With r²SCAN ΔSCF on r²SCAN+rVV10 geometries, we obtain for a Ni atom (in C3NiO3; bonded to 3 C, and to 3 Rh of the surface) of the adsorbed product of the step Ni(CO)4 → Ni(CO)3* + CO* on uncovered (111) face of rhodium (coverage = 1.01/nm2) (remark: not checked against measurements; the product may have lower forms; less sure for a transition metal in a compound) an EB(Ni 2p3/2) + Φ(adsorbate-free surface) − EB(Ni 2p3/2 of Ni bonded to 4 C in gas-phase Ni(CO)4) of -3.64 eV, an initial-state Ni 2p3/2 binding energy shift (vs. Ni bound to 4 C in gaseous Ni(CO)4, work function of the adsorbate-free surface added) of -1.21 eV and a final-state (FS) term of the Ni 2p3/2 CLS (ref. Ni bound to 4 C in Ni(CO)4 gas, adsorbate-free surface WF added) of -2.43 eV.